Relaxed structures from a DFT study of CH3O adsorbed on Ru(0001) precovered with 5.9 C2H5 per nm²

They can include metastable forms and reference structures, such as a clean host or a free molecule. Learned potentials proposed many of the starting structures, and made any amorphous part.

A slab (C13H33ORu64), relaxed in rev-vdW-DF2 with the first 32 atoms held:
111
Lattice="10.8425 0 0 -5.4212 9.3898 0 0 0 25" pbc="T T F"
Ru 0 1.565 6
Ru 2.711 1.565 6
Ru 5.421 1.565 6
Ru 8.132 1.565 6
Ru -1.355 3.912 6
Ru 1.355 3.912 6
Ru 4.066 3.912 6
Ru 6.777 3.912 6
Ru -2.711 6.26 6
Ru 0 6.26 6
Ru 2.711 6.26 6
Ru 5.421 6.26 6
Ru -4.066 8.607 6
Ru -1.355 8.607 6
Ru 1.355 8.607 6
Ru 4.066 8.607 6
Ru 1.355 0.783 8.138
Ru 4.066 0.783 8.138
Ru 6.777 0.783 8.138
Ru 9.487 0.783 8.138
Ru 0 3.13 8.138
Ru 2.711 3.13 8.138
Ru 5.421 3.13 8.138
Ru 8.132 3.13 8.138
Ru -1.355 5.477 8.138
Ru 1.355 5.477 8.138
Ru 4.066 5.477 8.138
Ru 6.777 5.477 8.138
Ru -2.711 7.825 8.138
Ru 0 7.825 8.138
Ru 2.711 7.825 8.138
Ru 5.421 7.825 8.138
Ru 5.423 1.585 10.242
Ru 0.004 1.547 10.28
Ru 8.156 1.549 10.272
Ru 2.701 1.559 10.274
Ru -1.362 3.919 10.256
Ru 1.365 3.914 10.256
Ru 4.083 3.926 10.272
Ru 6.777 3.916 10.255
Ru -2.704 6.244 10.275
Ru 5.433 6.237 10.256
Ru -0.006 6.277 10.265
Ru 2.728 6.257 10.286
Ru -4.068 8.623 10.257
Ru -1.344 8.607 10.278
Ru 1.361 8.596 10.286
Ru 4.075 8.606 10.259
Ru 4.084 0.808 12.304
Ru 6.762 0.796 12.301
Ru 2.724 3.122 12.312
Ru 8.134 3.107 12.326
Ru 0.014 3.163 12.281
Ru -1.319 5.455 12.337
Ru 1.339 5.497 12.302
Ru -2.712 7.798 12.305
Ru 2.729 7.846 12.324
Ru 5.43 7.817 12.316
Ru 1.378 0.8 12.371
Ru 9.462 0.842 12.384
Ru 5.436 3.114 12.364
Ru 4.03 5.484 12.4
Ru 6.761 5.546 12.369
Ru 0.006 7.846 12.393
O -0.135 4.706 13.957
H 6.347 1.076 14.145
C 5.477 1.834 14.083
C 6.8 6.88 14.062
H 4.565 1.145 14.204
H 8.447 2.782 14.246
H -3.132 7.585 14.173
H 5.933 7.628 14.211
C 9.161 1.866 14.256
H 2.871 2.74 14.412
C 1.625 0.909 14.507
H -0.71 2.331 14.491
C 3.389 5.564 14.466
H 3.046 7.76 14.515
H 2.379 5.123 14.565
C 0.264 7.867 14.56
H 0.684 6.868 14.737
H 2.361 0.144 14.789
H 1.091 8.562 14.756
H 0.664 0.606 14.953
C 2.061 2.264 15.036
H 4.061 4.856 14.976
H 1.236 2.979 15.081
C 3.408 6.92 15.158
H 7.794 0.528 15.374
C 5.599 2.531 15.447
C -0.347 4.761 15.364
H 7.695 5.373 15.357
C 6.836 6.057 15.361
C 8.755 1.046 15.485
H 6.523 3.123 15.492
H 5.93 5.449 15.459
H 4.418 7.215 15.474
H -1.694 7.48 15.49
H -1.204 9.173 15.548
H 4.755 3.21 15.624
H -0.974 5.621 15.627
C -0.825 8.142 15.591
H 9.514 0.275 15.685
H -0.848 3.844 15.719
H 0.618 4.859 15.893
H 2.517 2.211 16.045
H 2.753 6.946 16.05
H 5.618 1.798 16.274
H 6.914 6.709 16.252
H 8.688 1.685 16.386
H -0.426 7.996 16.615

A slab (C13H33ORu64), relaxed in rev-vdW-DF2 with the first 32 atoms held:
111
Lattice="10.8425 0 0 -5.4212 9.3898 0 0 0 25" pbc="T T F"
Ru 0 1.565 6
Ru 2.711 1.565 6
Ru 5.421 1.565 6
Ru 8.132 1.565 6
Ru -1.355 3.912 6
Ru 1.355 3.912 6
Ru 4.066 3.912 6
Ru 6.777 3.912 6
Ru -2.711 6.26 6
Ru 0 6.26 6
Ru 2.711 6.26 6
Ru 5.421 6.26 6
Ru -4.066 8.607 6
Ru -1.355 8.607 6
Ru 1.355 8.607 6
Ru 4.066 8.607 6
Ru 1.355 0.783 8.138
Ru 4.066 0.783 8.138
Ru 6.777 0.783 8.138
Ru 9.487 0.783 8.138
Ru 0 3.13 8.138
Ru 2.711 3.13 8.138
Ru 5.421 3.13 8.138
Ru 8.132 3.13 8.138
Ru -1.355 5.477 8.138
Ru 1.355 5.477 8.138
Ru 4.066 5.477 8.138
Ru 6.777 5.477 8.138
Ru -2.711 7.825 8.138
Ru 0 7.825 8.138
Ru 2.711 7.825 8.138
Ru 5.421 7.825 8.138
Ru 0.009 1.564 10.241
Ru 5.42 1.575 10.24
Ru -1.347 3.933 10.249
Ru 5.435 6.249 10.239
Ru 2.711 1.56 10.278
Ru 8.145 1.551 10.265
Ru 1.353 3.921 10.283
Ru 4.077 3.913 10.263
Ru 6.777 3.912 10.262
Ru -2.684 6.248 10.295
Ru 2.703 6.247 10.295
Ru 0 6.268 10.259
Ru -4.068 8.628 10.268
Ru -1.338 8.6 10.273
Ru 1.348 8.59 10.274
Ru 4.082 8.621 10.263
Ru 4.092 0.799 12.31
Ru 6.758 0.795 12.299
Ru -0.031 3.101 12.31
Ru 2.69 3.147 12.335
Ru 5.426 3.073 12.345
Ru 8.133 3.133 12.305
Ru 4.12 5.472 12.306
Ru 6.765 5.471 12.33
Ru -2.697 7.837 12.317
Ru 2.727 7.843 12.316
Ru 5.446 7.768 12.284
Ru 1.373 0.743 12.366
Ru 9.481 0.694 12.361
Ru -1.336 5.394 12.413
Ru 1.391 5.407 12.391
Ru 0.001 7.781 12.414
O 5.652 6.317 13.942
C 5.444 1.768 14.065
H 8.486 3.23 14.128
C -1.425 3.952 14.05
H 6.312 1.014 14.175
H 4.538 1.069 14.205
H -0.569 3.163 14.155
H 2.452 3.386 14.231
C 1.991 4.45 14.268
H 2.871 8.311 14.254
C 3.674 9.134 14.27
C 1.707 0.052 14.357
H -2.899 8.659 14.351
C 0.228 7.696 14.598
H 4.566 8.562 14.558
H -4.615 8.885 14.636
H 1.02 4.214 14.722
H 0.6 6.674 14.75
H 1.07 8.365 14.828
H 3.876 5.317 14.935
H 7.898 1.309 15.281
H 2.917 1.614 15.348
C 2.845 5.203 15.285
C 5.983 6.386 15.325
C 5.506 2.559 15.383
H 6.423 3.164 15.419
H -1.77 7.365 15.44
C 8.754 0.648 15.46
C 1.992 1.039 15.489
H 4.651 3.243 15.468
C -1.472 4.585 15.45
H 2.446 6.211 15.475
H -3.885 6.88 15.459
H 1.169 1.768 15.57
H -2.374 5.2 15.553
H -0.603 5.234 15.625
C -0.872 7.974 15.614
H -1.181 9.027 15.627
H 9.62 1.291 15.685
H 6.03 5.37 15.75
H 5.214 6.961 15.87
H -1.488 3.814 16.242
H 5.5 1.889 16.263
H 2.871 4.67 16.256
H 8.539 0.056 16.37
H 2.069 0.516 16.461
H -0.513 7.737 16.636

A slab (C13H33ORu64), relaxed in rev-vdW-DF2 with the first 32 atoms held:
111
Lattice="10.8425 0 0 -5.4212 9.3898 0 0 0 25" pbc="T T F"
Ru 0 1.565 6
Ru 2.711 1.565 6
Ru 5.421 1.565 6
Ru 8.132 1.565 6
Ru -1.355 3.912 6
Ru 1.355 3.912 6
Ru 4.066 3.912 6
Ru 6.777 3.912 6
Ru -2.711 6.26 6
Ru 0 6.26 6
Ru 2.711 6.26 6
Ru 5.421 6.26 6
Ru -4.066 8.607 6
Ru -1.355 8.607 6
Ru 1.355 8.607 6
Ru 4.066 8.607 6
Ru 1.355 0.783 8.138
Ru 4.066 0.783 8.138
Ru 6.777 0.783 8.138
Ru 9.487 0.783 8.138
Ru 0 3.13 8.138
Ru 2.711 3.13 8.138
Ru 5.421 3.13 8.138
Ru 8.132 3.13 8.138
Ru -1.355 5.477 8.138
Ru 1.355 5.477 8.138
Ru 4.066 5.477 8.138
Ru 6.777 5.477 8.138
Ru -2.711 7.825 8.138
Ru 0 7.825 8.138
Ru 2.711 7.825 8.138
Ru 5.421 7.825 8.138
Ru 2.704 1.551 10.237
Ru 5.425 1.561 10.245
Ru -1.368 3.894 10.25
Ru 2.726 6.255 10.247
Ru 0.012 1.56 10.266
Ru 8.125 1.586 10.273
Ru 1.372 3.906 10.277
Ru 4.062 3.927 10.271
Ru 6.788 3.911 10.304
Ru -2.715 6.269 10.282
Ru 0.016 6.256 10.265
Ru 5.419 6.251 10.286
Ru -4.043 8.615 10.272
Ru -1.366 8.598 10.27
Ru 1.377 8.585 10.255
Ru 4.048 8.59 10.258
Ru 6.777 0.745 12.293
Ru 4.028 0.807 12.303
Ru 9.49 0.8 12.305
Ru 0.007 3.141 12.317
Ru 2.719 3.074 12.334
Ru 5.38 3.099 12.313
Ru -1.35 5.462 12.298
Ru 6.788 5.485 12.34
Ru 0 7.815 12.311
Ru 5.396 7.836 12.307
Ru 1.269 0.733 12.378
Ru 8.08 3.12 12.413
Ru 1.295 5.424 12.354
Ru 4.047 5.499 12.387
Ru -2.728 7.787 12.391
Ru 2.632 7.834 12.383
O 4.101 2.227 13.918
C 0.037 0.214 14.09
H 6.496 0.271 14.114
H -0.107 3.569 14.14
C 0.151 4.71 14.059
C 1.499 8.58 14.099
H 9.808 0.674 14.173
H -0.907 5.162 14.166
H 0.523 7.989 14.244
H 5.23 8.502 14.27
C -3.029 7.144 14.426
C 7.516 2.985 14.527
C 3.858 5.414 14.534
H -3.262 6.048 14.473
H 6.557 3.522 14.639
H 7.277 1.924 14.694
H 3.53 4.376 14.68
H 2.968 6.03 14.703
H -3.954 7.627 14.755
H 0.887 1.805 15.322
C 4.252 2.017 15.317
H -1.005 6.916 15.268
C 0.711 0.721 15.376
C 0.761 4.946 15.45
H 1.681 0.228 15.519
H 5.074 1.304 15.505
H 5.848 5.214 15.461
C -1.945 7.448 15.462
H -1.707 8.523 15.474
C 2.194 8.531 15.473
H 2.968 9.312 15.527
H -1.437 2.884 15.635
H 1.68 4.358 15.569
H -2.181 4.501 15.637
C 4.907 5.77 15.577
H 1.019 6.002 15.602
H 5.16 6.84 15.568
H 3.32 1.611 15.738
C 8.446 3.423 15.655
H 2.683 7.567 15.664
H 4.494 2.967 15.82
H 0.057 4.653 16.248
H 0.091 0.514 16.268
H 1.478 8.716 16.294
H -2.28 7.165 16.479
H 7.977 3.209 16.635
H 4.523 5.545 16.593

A slab (C13H33ORu64), relaxed in rev-vdW-DF2 with the first 32 atoms held:
111
Lattice="10.8425 0 0 -5.4212 9.3898 0 0 0 25" pbc="T T F"
Ru 0 1.565 6
Ru 2.711 1.565 6
Ru 5.421 1.565 6
Ru 8.132 1.565 6
Ru -1.355 3.912 6
Ru 1.355 3.912 6
Ru 4.066 3.912 6
Ru 6.777 3.912 6
Ru -2.711 6.26 6
Ru 0 6.26 6
Ru 2.711 6.26 6
Ru 5.421 6.26 6
Ru -4.066 8.607 6
Ru -1.355 8.607 6
Ru 1.355 8.607 6
Ru 4.066 8.607 6
Ru 1.355 0.783 8.138
Ru 4.066 0.783 8.138
Ru 6.777 0.783 8.138
Ru 9.487 0.783 8.138
Ru 0 3.13 8.138
Ru 2.711 3.13 8.138
Ru 5.421 3.13 8.138
Ru 8.132 3.13 8.138
Ru -1.355 5.477 8.138
Ru 1.355 5.477 8.138
Ru 4.066 5.477 8.138
Ru 6.777 5.477 8.138
Ru -2.711 7.825 8.138
Ru 0 7.825 8.138
Ru 2.711 7.825 8.138
Ru 5.421 7.825 8.138
Ru 2.703 1.551 10.237
Ru 5.425 1.561 10.244
Ru -1.368 3.894 10.25
Ru 2.726 6.255 10.248
Ru 0.011 1.56 10.266
Ru 8.125 1.586 10.273
Ru 1.372 3.906 10.277
Ru 4.062 3.927 10.271
Ru 6.787 3.911 10.305
Ru -2.715 6.269 10.282
Ru 0.015 6.256 10.265
Ru 5.419 6.251 10.286
Ru -4.044 8.615 10.273
Ru -1.366 8.598 10.269
Ru 1.376 8.585 10.254
Ru 4.048 8.59 10.258
Ru 6.777 0.744 12.293
Ru 4.027 0.806 12.303
Ru 9.489 0.8 12.305
Ru 0.006 3.14 12.317
Ru 2.719 3.074 12.334
Ru 5.379 3.098 12.313
Ru -1.35 5.461 12.298
Ru 6.791 5.487 12.342
Ru -0.002 7.815 12.312
Ru 5.394 7.836 12.306
Ru 1.267 0.732 12.379
Ru 8.079 3.119 12.413
Ru 1.294 5.423 12.355
Ru 4.046 5.498 12.388
Ru -2.73 7.787 12.389
Ru 2.631 7.833 12.384
O 4.099 2.224 13.918
C 0.032 0.214 14.09
H 6.494 0.27 14.114
H -0.106 3.566 14.14
C 0.149 4.709 14.058
C 1.493 8.577 14.099
H 9.806 0.678 14.172
H -0.913 5.156 14.163
H 0.514 7.989 14.243
H 5.221 8.503 14.27
C -3.055 7.127 14.414
C 7.512 2.981 14.526
C 3.851 5.408 14.534
H -3.296 6.029 14.453
H 6.55 3.513 14.637
H 7.278 1.919 14.694
H 3.522 4.369 14.678
H 2.96 6.024 14.7
H -3.979 7.611 14.744
H 0.889 1.8 15.325
C 4.248 2.008 15.317
H -1.034 6.891 15.26
C 0.706 0.717 15.377
H 1.673 0.218 15.522
H 5.07 1.296 15.504
C 0.753 4.949 15.45
H 5.834 5.204 15.477
C -1.976 7.417 15.459
H -1.741 8.492 15.486
C 2.188 8.525 15.472
H 2.966 9.301 15.526
H -1.442 2.889 15.636
H 1.674 4.366 15.573
H -2.192 4.503 15.634
C 4.893 5.762 15.585
H 1.005 6.007 15.602
H 5.149 6.832 15.577
H 3.315 1.599 15.733
C 8.439 3.425 15.654
H 2.671 7.558 15.663
H 4.487 2.957 15.824
H 0.048 4.654 16.247
H 0.084 0.513 16.269
H 1.473 8.714 16.293
H -2.314 7.12 16.471
H 7.97 3.212 16.634
H 4.501 5.538 16.598

A slab (C13H33ORu64), relaxed in rev-vdW-DF2 with the first 32 atoms held:
111
Lattice="10.8425 0 0 -5.4212 9.3898 0 0 0 25" pbc="T T F"
Ru 0 1.565 6
Ru 2.711 1.565 6
Ru 5.421 1.565 6
Ru 8.132 1.565 6
Ru -1.355 3.912 6
Ru 1.355 3.912 6
Ru 4.066 3.912 6
Ru 6.777 3.912 6
Ru -2.711 6.26 6
Ru 0 6.26 6
Ru 2.711 6.26 6
Ru 5.421 6.26 6
Ru -4.066 8.607 6
Ru -1.355 8.607 6
Ru 1.355 8.607 6
Ru 4.066 8.607 6
Ru 1.355 0.783 8.138
Ru 4.066 0.783 8.138
Ru 6.777 0.783 8.138
Ru 9.487 0.783 8.138
Ru 0 3.13 8.138
Ru 2.711 3.13 8.138
Ru 5.421 3.13 8.138
Ru 8.132 3.13 8.138
Ru -1.355 5.477 8.138
Ru 1.355 5.477 8.138
Ru 4.066 5.477 8.138
Ru 6.777 5.477 8.138
Ru -2.711 7.825 8.138
Ru 0 7.825 8.138
Ru 2.711 7.825 8.138
Ru 5.421 7.825 8.138
Ru 2.712 1.583 10.243
Ru 0.012 6.258 10.249
Ru 5.441 1.547 10.283
Ru 8.132 1.543 10.277
Ru -0.016 1.561 10.271
Ru -1.34 3.929 10.257
Ru 1.364 3.918 10.254
Ru 4.066 3.918 10.251
Ru 6.764 3.911 10.254
Ru 2.723 6.234 10.267
Ru 5.42 6.243 10.27
Ru -2.695 6.275 10.269
Ru -4.053 8.606 10.29
Ru -1.353 8.597 10.293
Ru 1.364 8.611 10.276
Ru 4.066 8.623 10.266
Ru 1.35 0.83 12.302
Ru 4.04 0.808 12.3
Ru -0.001 3.144 12.31
Ru 5.413 3.102 12.335
Ru 8.162 3.143 12.27
Ru -1.411 5.441 12.349
Ru 6.801 5.478 12.31
Ru 0.006 7.815 12.331
Ru 2.713 7.824 12.305
Ru 5.409 7.793 12.305
Ru 6.74 0.844 12.404
Ru 9.482 0.794 12.387
Ru 2.708 3.114 12.357
Ru 1.328 5.487 12.367
Ru 4.065 5.539 12.374
Ru -2.71 7.851 12.399
C 2.631 1.828 14.078
C -2.585 4.838 14.076
H 7.154 5.233 14.136
C 4.274 6.745 14.148
H 3.457 1.048 14.19
H 1.684 1.165 14.172
H 8.094 3.712 14.169
H 5.139 7.518 14.17
C 6.268 1.782 14.314
H 5.597 2.73 14.264
H 3.384 7.397 14.369
H -0.218 7.463 14.419
O -2.469 8.081 14.38
C 9.595 0.731 14.548
C 1.118 5.686 14.483
H 7.221 2.198 14.668
H -0.254 2.704 14.672
H 0.407 4.913 14.799
H 4.922 9.35 14.768
H 8.629 0.343 14.911
H 2.093 5.417 14.901
H 1.487 7.801 14.889
C 0.684 7.055 14.963
H 4.877 0.278 15.199
C -0.877 2.01 15.286
H 5.48 5.347 15.331
H -4.081 9.019 15.337
C 2.659 2.57 15.422
C 4.558 5.938 15.428
C -3.371 8.175 15.443
C 5.715 0.935 15.469
H 3.613 3.103 15.532
H 1.848 3.305 15.493
C -2.073 5.225 15.472
H -1.831 6.29 15.502
H 9.078 2.578 15.595
H 3.745 5.235 15.645
H -3.973 7.256 15.578
H -1.174 4.655 15.731
H 6.52 0.287 15.848
H 0.335 7.061 16.016
H -0.289 1.808 16.201
H -2.832 5.01 16.246
H 5.397 1.573 16.313
H 2.564 1.865 16.269
H 4.662 6.605 16.304
H -2.802 8.338 16.381
